First-principles data

Pd3PtNb2 (Pmm2), +1.5% biaxial strain parallel to (100) by r2SCAN-L → density of states within about 0.2 eV of the Fermi level 0.625 states/eV per atom
paraelectric Al2BaO4, uniaxially strained by +1.2% along [0001] by PBEsol → mean electron mass 0.43 m_e
LaScNb2Si2 (Ima2), on the lattice of LuScNb2Si2 by r2SCAN → density of states within about 0.4 eV of the Fermi level 0.683 states/eV per atom
TaP (Fm-3m) by SOGGA11 → volume 16.7 Å³/atom
Pt2TaMg (Fm-3m) by r2SCAN → density of states within about 0.2 eV of the Fermi level 0.648 states/eV per atom, mean Fermi velocity 5.194 10⁵ m/s
Ti2SiGeO8 (I-4m2) by PBEsol → transverse speed of sound in a polycrystal 4.527 km/s, elastic Debye temperature 699.0 K
Ga3In2NSb4 (R3m) by SOGGA → energy of formation 0.19 eV/atom
B2Al5As4P3 (R3m) by HSE06 → computed band gap 1.27 eV
Ga6NP3As2 (Pm) by MS0 (remark: doubtful: it includes the strain energy of another functional's geometry) → energy of formation -0.30 eV/atom
Sn2FeNb6 (P-62m) by PET-OMat-S (machine-learned potential) → lowest optical phonon at the zone centre (negative if imaginary) -75.39 cm⁻¹
ordered Zr2Te2.5S0.5 (C2/m), +1.5% biaxial strain parallel to (010) by PET-OMAD-S (machine-learned potential) → energy relative to the unstrained cell 3.903 meV/atom, mean in-plane stress, positive in tension 1.536 GPa
ScYO3 (Pnma), uniaxially strained by +1% along [100] by r2SCAN → onset of strong absorption (10 per μm) 5.403 eV, reflectance at 589 nm 12.93 %, refractive index at 589 nm 2.123, extinction coefficient at 589 nm 0.000, refractive index at 193 nm 2.833, extinction coefficient at 193 nm 0.987